| formula | space group | functional | electron band mass [m_e] |
|---|---|---|---|
| Ba₂Sr₃Au₂O₈ | Fmm2, No. 42 | PBEsol+D3(BJ) | 0.55 |